Simulation summary

According to rVV10, ZnSiSe3 [#8] (under 0.5 GPa pressure) (remark: doubtful) has an electron effective mass m* of 1.03 m_e.
According to PBEsol, La2ScAlO6 [I4/m] (+1% biaxial strain in the (001) plane) has an electron effective mass m* of 0.69 m_e.
At the LDA level, V2SnNiO8 [#12] (remark: doubtful) shows an electron effective mass m* of 2.85 m_e.
At the PBEsol level, PtCdCl6 [#148] shows an electron effective mass m* of 1.10 m_e.